DFT results

* a-Sn0.55Ge0.28Zn0.17O1.83: r2SCAN (remark: a learned potential made the glass) static dielectric constant 12.465
* a-Ag11Ge6Te83: r²SCAN with HSE06's shift (remark: a learned potential made the glass) refractive index at 1550 nm 5.194
* amorphous WO3, N on O's site: HSE06 (remark: this method missed its lab check; a learned potential made the glass) standard deviation over sites of the vertical level above valence band (charge 0 to +1) 0.27 eV, standard deviation over sites of the vertical level above valence band (charge 0 to -1) 0.45 eV, standard deviation over sites of the vertical level above valence band (charge -1 to 0) 0.28 eV
* a-Si0.54Mg0.4B0.06OxNy (N/(N+O) = 0.35): r²SCAN+rVV10 (remark: a learned potential made the glass) harmonic heat capacity (500 K) 1.02 J/(g K), harmonic heat capacity (600 K) 1.08 J/(g K)